First-principles data

amorphous InGaZnO4 of low density (4.75 g/cm³), O atom (bonded to 1 In and 2 Ga at 1.86 to 2.13 Å), defect-free, quenched sample 3
functional: r2SCAN with semicore states
remark: such values missed their lab check; a learned potential made the glass
nuclear quadrupole coupling constant C_Q of ¹⁷O: 5.94 MHz